{"formula": "clean ruthenium (0001) surface", "case": "reaction C6H6N* + NH3 → aniline + NH2* at a full inhibitor layer of aniline (bound by aniline → C6H6N* + ½ H2; 1.9 per nm²), surface cell area 1.57 nm², p = 10 Pa", "xc": "transition-state theory on rev-vdW-DF2//r2SCAN+rVV10", "remark": "r2SCAN+rVV10 missed its lab check on layers' densities and losses", "kB T² d ln k/dT for the reaction from the adsorbed state at 250 °C [eV]": 0.18, "log10(k/s⁻¹) from the adsorbed state at 250 °C": 11.1, "log10 of the rate constant of the reverse reaction in s⁻¹ at 250 °C": 13.0, "Arrhenius-form activation energy for release of the gaseous product from the surface at 250 °C [eV]": 2.41, "log10 of the rate coefficient for desorption of the gaseous product in s⁻¹ at 250 °C": -3.8, "log10 of the reaction probability at 250 °C": -15.6}
{"formula": "amorphous Si3N4 with 4.3 NH2 and 4.3 NH per nm², carrying the product of N-H* + Ru(C6H6)(chd) → N-Ru(C6H6)(chd·H)*", "case": "reaction Ru(C6H6)(chd·H)* + H2 → Ru(chd·H)(H2)* + C6H6 (with the co-reactant's H-H bond parted), 1.16 nm² cell, gas at 10 Pa", "xc": "transition-state theory on rev-vdW-DF2//r2SCAN+rVV10", "remark": "not checked against measurements; a lower path may exist; its edge-sharing tetrahedra may be unusually reactive; one patch of a glass that a learned potential made; the precursor's own reaction is doubtful; the slab has a lower form", "kB T² d ln k/dT for the reaction from the adsorbed state at 250 °C [eV]": 0.51, "log10(k/s⁻¹) from the adsorbed state at 250 °C": 6.4, "log10 of the rate constant of the reverse reaction in s⁻¹ at 250 °C": 6.1, "log10 of the reaction probability at 250 °C": -6.2}
{"formula": "amorphous Al2O3 surface with an OH density of 7.2 nm⁻²", "case": "reaction O-[C6H15Si]* + MoO2Cl2 → O-MoOCl2(O[C6H15Si])* at a full inhibitor layer of butyl(dimethylamino)dimethylsilane (bound by SiMe2(nBu)(NMe2) + H* → SiC6H15* + C2H7N; 2.7 per nm²), surface cell area 1.11 nm², p = 10 Pa", "xc": "transition-state theory on r2SCAN+rVV10", "remark": "not checked against measurements; a higher saddle may lie on the way; an unconfirmed saddle; one patch of a glass that a learned potential made; the slab has a lower form; with estimated vibrations", "kB T² d ln k/dT for the reaction from the adsorbed state at 400 °C [eV]": 1.19, "log10 of the frequency factor for reaction of the adsorbed molecule in s⁻¹ at 400 °C": 11.4, "log10(k/s⁻¹) from the adsorbed state at 400 °C": 2.5, "log10 of the rate constant of the reverse reaction in s⁻¹ at 400 °C": 2.0, "log10(r_fwd / s⁻¹) per site at 400 °C, reverse reaction neglected": -7.3}
{"formula": "amorphous SiO2 with 4.1 OH per nm²", "case": "reaction O-H* + MoCl5 → O-MoCl4* + HCl at a full inhibitor layer of 1,3-diisopropylimidazol-2-ylidene (bound by IiPr + H* → C9H17N2*; 0.7 per nm²), 1.45 nm² cell, gas at 10 Pa", "xc": "transition-state theory on r2SCAN+rVV10", "remark": "not checked against measurements; an unconfirmed saddle; one patch of a glass that a learned potential made; the slab has a lower form; with estimated vibrations", "kB T² d ln k/dT for the reaction from the adsorbed state at 400 °C [eV]": 1.91, "log10 of the frequency factor for reaction of the adsorbed molecule in s⁻¹ at 400 °C": 13.2, "log10(k/s⁻¹) from the adsorbed state at 400 °C": -1.1, "log10 of the rate constant of the reverse reaction in s⁻¹ at 400 °C": 3.1, "log10 of the reaction probability at 400 °C": -2.6}
{"formula": "bare TiN(100)", "case": "reaction MoCl5 → MoCl4* + Cl* at a full inhibitor layer of butyltrihydroxysilane (bound by Si(nBu)(OH)3 → SiC4H11O3* + ½ H2; 5.6 per nm²), 1.78 nm² cell, gas at 10 Pa", "xc": "transition-state theory on r2SCAN+rVV10", "remark": "not checked against measurements; a surface atom is drawn up, over an unknown barrier; from a constrained structure, not a true saddle; the adsorbed precursor is ionized, so this holds only at about one per cell; with estimated vibrations", "kB T² d ln k/dT for the reaction from the adsorbed state at 400 °C [eV]": 4.94, "log10 of the frequency factor for reaction of the adsorbed molecule in s⁻¹ at 400 °C": 10.8, "log10(k/s⁻¹) from the adsorbed state at 400 °C": -26.2}
{"formula": "amorphous HfO2 surface with an OH density of 6.7 nm⁻²", "case": "reaction O-H* + MoCl5 → O-MoCl4* + HCl at a full inhibitor layer of (dimethylamino)trimethylsilane (bound by SiMe3(NMe2) + H* → SiC3H9* + C2H7N; 2.5 per nm²), less one molecule per cell,, surface cell area 1.19 nm², p = 10 Pa", "xc": "transition-state theory on HSE06-D3(BJ)//r2SCAN+rVV10", "remark": "not checked against measurements; from a constrained structure, not a true saddle; one patch of a glass that a learned potential made; the true top may be higher; with estimated vibrations", "kB T² d ln k/dT for the reaction from the adsorbed state at 400 °C [eV]": 2.19, "log10(k/s⁻¹) from the adsorbed state at 400 °C": -3.2, "log10 of the reaction probability at 400 °C": -3.2}
{"formula": "clean tungsten (110) surface", "case": "reaction HfCp(NMe2)3 → C11H22HfN3* + H* (by C-H scission; HfCp(NMe2)3 = (cyclopentadienyl)tris(dimethylamido)hafnium) at a full inhibitor layer of benzotriazole (bound by benzotriazole → C6H5N3*; 2.0 per nm²), less one molecule per cell,, surface cell area 1.48 nm², p = 10 Pa", "xc": "transition-state theory on optB88-vdW//r2SCAN+rVV10", "remark": "not checked against measurements; with estimated vibrations", "kB T² d ln k/dT for the reaction from the adsorbed state at 250 °C [eV]": 0.94, "log10(k/s⁻¹) from the adsorbed state at 250 °C": 4.0, "log10 of the rate constant of the reverse reaction in s⁻¹ at 250 °C": 2.1, "log10 of the reaction probability at 250 °C": -0.3}
{"formula": "clean copper (111) surface", "case": "reaction [C4H9S]* + MoCl5 → Cl* + [C4H9S]MoCl4 at a full inhibitor layer of butanethiol (bound by BuSH → C4H9S* + ½ H2; 6.1 per nm²), surface cell area 1.48 nm², p = 10 Pa", "xc": "transition-state theory on r2SCAN+rVV10", "remark": "not checked against measurements; a higher saddle may lie on the way; an inhibitor lifts off the surface, over an unknown barrier; from a constrained structure, not a true saddle; includes a rearrangement of the surface; the adsorbed precursor is ionized, so this holds only at about one per cell; the top may be a constrained point on the way into the layer; with estimated vibrations", "kB T² d ln k/dT for the reaction from the adsorbed state at 400 °C [eV]": 2.14, "log10 of the frequency factor for reaction of the adsorbed molecule in s⁻¹ at 400 °C": 12.4, "log10(k/s⁻¹) from the adsorbed state at 400 °C": -3.7}
{"formula": "clean molybdenum (110) surface", "case": "reaction SiMe3(NEt2) → C7H18NSi* + H* (by C-H scission; SiMe3(NEt2) = (diethylamino)trimethylsilane), surface cell area 1.12 nm², p = 10 Pa", "xc": "transition-state theory on rev-vdW-DF2//r2SCAN+rVV10", "remark": "this method missed its lab check on sticking probabilities", "kB T² d ln k/dT for the reaction from the adsorbed state at 250 °C [eV]": 0.26, "log10(k/s⁻¹) from the adsorbed state at 250 °C": 10.2, "log10 of the rate constant of the reverse reaction in s⁻¹ at 250 °C": 4.2, "log10 of the reaction probability at 250 °C": -0.2}
{"formula": "clean platinum (111) surface", "case": "reaction Ru(dmbd)(CO)3 → Ru(dmbd)(CO)2* + CO* (Ru(dmbd)(CO)3 = tricarbonyl(2,3-dimethylbutadiene)ruthenium), surface cell area 1.07 nm², p = 10 Pa", "xc": "transition-state theory on r2SCAN+rVV10", "remark": "this method missed its lab check on sticking probabilities; its electronic state is in doubt; the adsorbed molecule has a nearly broken bond", "kB T² d ln k/dT for the reaction from the adsorbed state at 250 °C [eV]": 0.12, "log10 of the frequency factor for reaction of the adsorbed molecule in s⁻¹ at 250 °C": 12.9, "log10(k/s⁻¹) from the adsorbed state at 250 °C": 11.8}